When MnP-type PtGe in Pnma (+2.25% biaxial strain in the (001) plane, other dimensions held) is calculated with LDA, the DOS within ~0.2 eV of E$_{F}$ is 0.259 states/eV per atom, the E(ε) − E(0) is 18.05 meV/atom and the mean in-plane stress (negative in compression) is 7.858 GPa.
We ran PBE on type-VIII clathrate Si (+2.4% uniaxial strain along [001]) (remark: without LO-TO splitting) and found that its highest optical phonon frequency at Γ is 503 cm⁻¹. In experiments on unstrained Si (Fd-3m), the highest zone-centre phonon is 520 cm⁻¹ (Raman scattering).